Computed values

optB86b-vdW run on BaPdCdGa in R3m, no. 160 finished: volume = 26.0 Å³/atom
rVV10 run on H4SnAs2F2 in C2/m, no. 12 finished: volume = 15.6 Å³/atom